Simulation summary

## Si₃GeN₄O₂ (space group P1)
LDA results
remark: doubtful: it includes the strain energy of another functional's geometry
energy of mixing from Ge2N2O and Si2N2O in the Cmc21 structure: -0.051 meV/atom